DFT results

Formula, Space group, Method, Result
orthorhombic PtF4, "Fdd2, no. 43", DFT-r2SCAN, one-dimensional rms displacement of Pt atoms at 0 K 0.030 angstrom; one-dimensional rms displacement of F atoms at 0 K 0.063 angstrom
triclinic Al2ZnSe3S, "P1, no. 1", DFT-r2SCAN, one-dimensional rms displacement of Zn atoms at 0 K 0.049 angstrom; one-dimensional rms displacement of Al atoms at 0 K 0.052 angstrom; one-dimensional rms displacement of Se atoms at 0 K 0.043 angstrom; one-dimensional rms displacement of S atoms at 0 K 0.052 angstrom
orthorhombic Ag2SrGeS4, "I222, no. 23", DFT-r2SCAN, one-dimensional rms displacement of Ag atoms at 0 K 0.053 angstrom; one-dimensional rms displacement of Sr atoms at 0 K 0.051 angstrom; one-dimensional rms displacement of Ge atoms at 0 K 0.042 angstrom; one-dimensional rms displacement of S atoms at 0 K 0.056 angstrom
AgHgAsS3, Cc, DFT-r2SCAN, one-dimensional rms displacement of Ag atoms at 0 K 0.057 angstrom; one-dimensional rms displacement of Hg atoms at 0 K 0.047 angstrom; one-dimensional rms displacement of As atoms at 0 K 0.046 angstrom; one-dimensional rms displacement of S atoms at 0 K 0.056 angstrom
monoclinic ZnCd2Te3, "Cc, no. 9", r²SCAN+rVV10, one-dimensional rms displacement of Cd atoms at 0 K 0.048 angstrom; one-dimensional rms displacement of Zn atoms at 0 K 0.051 angstrom; one-dimensional rms displacement of Te atoms at 0 K 0.042 angstrom
GdScBr6, C2, r²SCAN+rVV10, one-dimensional rms displacement of Gd atoms at 0 K 0.042 angstrom; one-dimensional rms displacement of Sc atoms at 0 K 0.051 angstrom; one-dimensional rms displacement of Br atoms at 0 K 0.054 angstrom
kieserite (MgSO4·H2O), -, DFT-r2SCAN, one-dimensional rms displacement of Mg atoms at 0 K 0.052 angstrom; one-dimensional rms displacement of H atoms at 0 K 0.133 angstrom; one-dimensional rms displacement of S atoms at 0 K 0.042 angstrom; one-dimensional rms displacement of O atoms at 0 K 0.062 angstrom
orthorhombic CdAsP, "I212121, no. 24", DFT-r2SCAN, one-dimensional rms displacement of Cd atoms at 0 K 0.046 angstrom; one-dimensional rms displacement of As atoms at 0 K 0.042 angstrom; one-dimensional rms displacement of P atoms at 0 K 0.050 angstrom
triclinic RbVO8I2, "P-1, no. 2", DFT-r2SCAN, one-dimensional rms displacement of Rb atoms at 0 K 0.055 angstrom; one-dimensional rms displacement of V atoms at 0 K 0.044 angstrom; one-dimensional rms displacement of I atoms at 0 K 0.038 angstrom; one-dimensional rms displacement of O atoms at 0 K 0.067 angstrom
rhombohedral IrRhMg2O6, "R3, no. 146", DFT-r2SCAN, one-dimensional rms displacement of Mg atoms at 0 K 0.050 angstrom; one-dimensional rms displacement of Rh atoms at 0 K 0.029 angstrom; one-dimensional rms displacement of Ir atoms at 0 K 0.025 angstrom; one-dimensional rms displacement of O atoms at 0 K 0.053 angstrom
PtTiO4, I41md, DFT-r2SCAN, one-dimensional rms displacement of Pt atoms at 0 K 0.024 angstrom; one-dimensional rms displacement of Ti atoms at 0 K 0.041 angstrom; one-dimensional rms displacement of O atoms at 0 K 0.052 angstrom
AsP3, Pm, r²SCAN+rVV10, one-dimensional rms displacement of As atoms at 0 K 0.042 angstrom; one-dimensional rms displacement of P atoms at 0 K 0.052 angstrom